When a C atom (in C2H6N; bonded to 3 H and N; C-N 1.42 Å) of the adsorbed product of the step Ti(NMe2)4 → Ti(NMe2)3* + NMe2* on clean AlN(10-10) (surface coverage 1.08 nm⁻²) is calculated with PBEsol ΔSCF on r2SCAN+rVV10 geometries (remark: not checked against measurements; the product may have lower forms), the C 1s binding energy shift with respect to C bonded to 3 H and N in gaseous tetrakis(dimethylamido)titanium, average of 8 such atoms is -0.28 eV.